Formula & Space group & Method & Average Bader charge of Pr [e] & Average Bader charge of H [e] & Average Bader charge of P [e] & Average Bader charge of O [e] \\
\hline
orthorhombic Pr(HPO3)(H2PO2)·2H2O & P212121 & r2SCAN+rVV10 & 2.38 & 0.11 & 3.56 & -1.47 \\